Simulation summary

Crystal  Symmetry  System  Theory  Surface energy per unit area [J/m2]
(2-1-12) Bi2CaO6 surface  #162  -  r²SCAN  0.91
ScTiPd2Sn2  P-4m2  (210) surface  LDA  1.68
(100) ordered AlAs0.5P0.5 surface  #26  -  r²SCAN  0.85
(110) SnSi2O6 surface  #15  -  r²SCAN  1.08